Simulation summary

With PW91, we obtain for Si7C (P-43m) (-0.8% biaxial strain in the (111) plane) a density of states within about 0.2 eV of the Fermi energy of 0.050 states/eV per atom.

Calculations on SSe2 (#5) (-2% biaxial strain in the (001) plane) with PBE+D3(BJ) yield an E_strain of 1.727 meV/atom and a ⟨σ∥⟩ (tension positive) of -0.547 GPa.

Calculations on F2INaO2 (#63) with DFT (LDA) yield a calculated electronic band gap of 4.04 eV.

Calculations on AlBiO4 (#113) with DFT-PBEsol yield a ρ_calc of 7.265 g/cm3, a mean nearest-neighbor separation of 1.953 Å, a lattice parameter a of 4.827 Å, a c lattice constant of 5.885 Å and an average nearest-neighbor distance at the 6-coordinate Bi site of 2.094 Å.